DFT results

1. MgBeSn<sub>2</sub>P<sub>2</sub>As<sub>2</sub> (No. 1), +3% (001) biaxial strain, out-of-plane dimension fixed: r²SCAN energy relative to the unstrained structure 17.76 meV atom⁻¹, half-trace of the in-plane stress tensor (compression negative) 3.781 GPa
2. CsMg<sub>4</sub>PAs<sub>2</sub> (No. 123), (100) in-plane biaxial strain of +1%: vdW-DF3-opt1 energy relative to the unstrained structure 1.103 meV atom⁻¹, half-trace of the in-plane stress tensor (compression negative) 0.704 GPa
3. ordered Cd<sub>0.25</sub>Zn<sub>0.75</sub>Se<sub>0.25</sub>Te<sub>0.75</sub> (No. 38), (010) in-plane biaxial strain of +0.5%: PET-OMAD-S (machine-learned potential) energy relative to the unstrained structure 0.357 meV atom⁻¹, half-trace of the in-plane stress tensor (compression negative) 0.421 GPa
4. Ba<sub>2</sub>CaWO<sub>6</sub> (barium calcium tungsten oxide) (No. 12), ε = +2% along [001], all other strain components zero: GGA-PBEsol energy relative to the unstrained structure 3.753 meV atom⁻¹, uniaxial tensile stress (negative in compression) 4.042 GPa